{"formula": "non-crystalline InGaZnO4", "case": "O atom (neighbours Zn at 1.93 Å (which has 4 O), Zn at 1.99 Å (4 O), Zn at 2.17 Å (4 O), In at 2.21 Å (4 O); 2.41 Å from the defect) at an O vacancy holding two H (charge +1; as two H on metals; the missing O was bonded to 2 In, 1 Ga and 1 Zn; nearest metals In at 2.1 Å, Zn at 2.2 Å, Ga at 2.3 Å, In at 2.7 Å and Zn at 3.1 Å)", "xc": "LAK on r2SCAN geometries", "remark": "a learned potential made the glass; the structure isn't a minimum in HSE06; this form is never the stable one in HSE06", "isotropic ¹⁷O hyperfine coupling [MHz]": -51.1, "principal ¹⁷O hyperfine value (smallest in size) [MHz]": -27.4, "principal ¹⁷O hyperfine value (middle in size) [MHz]": -27.7, "principal ¹⁷O hyperfine value (largest in size) [MHz]": -98.2}
{"formula": "indium zinc oxide (amorphous, 1 In per 3 Zn)", "case": "O atom (neighbours Zn at 1.96 Å (which has 4 O), Zn at 1.97 Å (4 O), Zn at 2.02 Å (5 O), Zn at 2.07 Å (5 O); 2.79 Å from the defect) at interstitial H (charge 0; as H on metal; nearest metals Zn at 1.7 Å, Zn at 1.8 Å, Zn at 2.5 Å, Zn at 2.8 Å and Zn at 2.8 Å)", "xc": "LAK on r2SCAN geometries", "remark": "a learned potential made the glass; the structure isn't a minimum in HSE06; this form is never the stable one in HSE06", "isotropic ¹⁷O hyperfine coupling [MHz]": -17.9, "principal ¹⁷O hyperfine value (smallest in size) [MHz]": -6.0, "principal ¹⁷O hyperfine value (middle in size) [MHz]": -6.0, "principal ¹⁷O hyperfine value (largest in size) [MHz]": -41.8}
{"formula": "a-In–Ga–Zn–O with cation ratio In:Ga:Zn = 1:3:6", "case": "O atom (neighbours Ga at 1.87 Å (which has 4 O), Ga at 1.90 Å (4 O), Zn at 2.05 Å (4 O), Zn at 2.19 Å (4 O); H at 2.22 Å; 2.22 Å from the defect) at interstitial H (charge 0; as H on metal; nearest metals Zn at 1.8 Å, Zn at 1.8 Å, Ga at 2.4 Å, Ga at 2.7 Å and Zn at 3.0 Å)", "xc": "HSE06 on r2SCAN geometries", "remark": "a learned potential made the glass; the structure isn't a minimum in HSE06; this form is never the stable one in HSE06", "isotropic ¹⁷O hyperfine coupling [MHz]": -42.0, "principal ¹⁷O hyperfine value (smallest in size) [MHz]": -28.5, "principal ¹⁷O hyperfine value (middle in size) [MHz]": -28.5, "principal ¹⁷O hyperfine value (largest in size) [MHz]": -68.8}
{"formula": "a-In–Ga–Zn–O with cation ratio In:Ga:Zn = 3:1:2", "case": "O atom (neighbours Zn at 2.06 Å (which has 4 O), In at 2.09 Å (6 O), In at 2.12 Å (5 O); 2.38 Å from the defect) at interstitial H (charge 0; as H on metal; nearest metals Zn at 1.7 Å, Zn at 1.9 Å, Zn at 2.7 Å, In at 3.0 Å and Zn at 3.1 Å)", "xc": "HSE06 on r2SCAN geometries", "remark": "a learned potential made the glass; the structure isn't a minimum in HSE06; this form is never the stable one in HSE06", "isotropic ¹⁷O hyperfine coupling [MHz]": -51.0, "principal ¹⁷O hyperfine value (smallest in size) [MHz]": -29.0, "principal ¹⁷O hyperfine value (middle in size) [MHz]": -30.0, "principal ¹⁷O hyperfine value (largest in size) [MHz]": -95.0}
{"formula": "gallium zinc oxide (amorphous, 5 Ga per 1 Zn)", "case": "O atom (neighbours Ga at 1.79 Å (which has 3 O), Ga at 1.82 Å (4 O), Zn at 2.08 Å (5 O); 3.11 Å from the defect) at an O vacancy holding one H (charge 0; as H on metal; the missing O was bonded to 2 Ga and 1 Zn; nearest metals Ga at 1.8 Å, Ga at 2.0 Å, Zn at 2.4 Å, Ga at 3.1 Å and Ga at 3.1 Å)", "xc": "LAK on r2SCAN geometries", "remark": "not checked against measurements; a learned potential made the glass; this form is never the stable one in HSE06", "isotropic ¹⁷O hyperfine coupling [MHz]": -13.8, "principal ¹⁷O hyperfine value (smallest in size) [MHz]": -1.4, "principal ¹⁷O hyperfine value (middle in size) [MHz]": -1.9, "principal ¹⁷O hyperfine value (largest in size) [MHz]": -38.1}
{"formula": "amorphous Ga-Zn oxide (Ga:Zn = 1:5)", "case": "O atom (neighbours Ga at 1.91 Å (which has 3 O), Zn at 2.02 Å (4 O), Zn at 2.03 Å (4 O), Zn at 2.05 Å (4 O); 3.2 Å from the defect) at an O vacancy (charge +1; the missing O was bonded to 2 Ga and 1 Zn; nearest metals Ga at 1.6 Å, Zn at 1.8 Å, Ga at 2.1 Å, Zn at 3.4 Å and Zn at 3.4 Å)", "xc": "LAK on r2SCAN geometries", "remark": "not checked against measurements; a learned potential made the glass; this form is never the stable one in HSE06", "isotropic ¹⁷O hyperfine coupling [MHz]": -42.3, "principal ¹⁷O hyperfine value (smallest in size) [MHz]": -31.0, "principal ¹⁷O hyperfine value (middle in size) [MHz]": -31.2, "principal ¹⁷O hyperfine value (largest in size) [MHz]": -64.7}
{"formula": "a-In–Ga–Zn–O with cation ratio In:Ga:Zn = 1:2:1", "case": "O atom (neighbours Ga at 1.89 Å (which has 4 O), Zn at 2.06 Å (4 O), In at 2.13 Å (6 O), Zn at 2.28 Å (5 O); 2.31 Å from the defect) at interstitial H (charge 0; as H on metal; nearest metals Zn at 1.7 Å, Ga at 2.3 Å, Ga at 2.6 Å, Ga at 2.9 Å and Ga at 3.0 Å)", "xc": "DFT (r2SCAN)", "remark": "a learned potential made the glass; this form is never the stable one in HSE06", "isotropic ¹⁷O hyperfine coupling [MHz]": -56.7, "principal ¹⁷O hyperfine value (smallest in size) [MHz]": -38.5, "principal ¹⁷O hyperfine value (middle in size) [MHz]": -38.8, "principal ¹⁷O hyperfine value (largest in size) [MHz]": -92.9}
{"formula": "a-In–Ga–Zn–O with cation ratio In:Ga:Zn = 1:3:2", "case": "O atom (neighbours Ga at 1.89 Å (which has 5 O), Ga at 1.92 Å (3 O), Zn at 1.96 Å (4 O), Zn at 2.25 Å (5 O); 3.26 Å from the defect) at an O vacancy holding one H (charge 0; as H on metal; the missing O was bonded to 2 Ga and 1 Zn; nearest metals Ga at 1.7 Å, Ga at 1.8 Å, Zn at 2.0 Å, Ga at 3.5 Å and Zn at 3.6 Å)", "xc": "LAK on r2SCAN geometries", "remark": "not checked against measurements; a learned potential made the glass; this form is never the stable one in HSE06", "isotropic ¹⁷O hyperfine coupling [MHz]": -40.4, "principal ¹⁷O hyperfine value (smallest in size) [MHz]": -31.1, "principal ¹⁷O hyperfine value (middle in size) [MHz]": -31.2, "principal ¹⁷O hyperfine value (largest in size) [MHz]": -58.9}
{"formula": "gallium zinc oxide (amorphous, 1 Ga per 1 Zn)", "case": "O atom (neighbours Ga at 1.82 Å (which has 3 O), Ga at 1.88 Å (4 O), Zn at 2.03 Å (3 O); 2.59 Å from the defect) at an O vacancy (charge +1; the missing O was bonded to 2 Ga and 2 Zn; nearest metals Ga at 1.9 Å, Zn at 1.9 Å, Zn at 2.5 Å, Zn at 3.0 Å and Ga at 3.1 Å)", "xc": "DFT (r2SCAN)", "remark": "not checked against measurements; a learned potential made the glass; this form is never the stable one in HSE06", "isotropic ¹⁷O hyperfine coupling [MHz]": -90.0, "principal ¹⁷O hyperfine value (smallest in size) [MHz]": -75.0, "principal ¹⁷O hyperfine value (middle in size) [MHz]": -75.0, "principal ¹⁷O hyperfine value (largest in size) [MHz]": -121}
{"formula": "gallium zinc oxide (amorphous, 2 Ga per 1 Zn)", "case": "O atom (neighbours Ga at 1.83 Å (which has 4 O), Ga at 1.83 Å (3 O), Zn at 2.06 Å (5 O); 3.17 Å from the defect) at an O vacancy (charge +1; the missing O was bonded to 3 Ga; nearest metals Ga at 1.9 Å, Ga at 2.1 Å, Ga at 2.4 Å, Ga at 2.8 Å and Zn at 3.1 Å)", "xc": "HSE06 on r2SCAN geometries", "remark": "not checked against measurements; a learned potential made the glass; this form is never the stable one in HSE06", "isotropic ¹⁷O hyperfine coupling [MHz]": -41.4, "principal ¹⁷O hyperfine value (smallest in size) [MHz]": -31.4, "principal ¹⁷O hyperfine value (middle in size) [MHz]": -32.0, "principal ¹⁷O hyperfine value (largest in size) [MHz]": -60.8}